DFT results

PBE+U predicts that Tl5VO4 (space group Pmn21) has a cell parameter a of 10.25 Å, a lattice constant b of 8.331 Å and a unit-cell parameter c of 6.045 Å.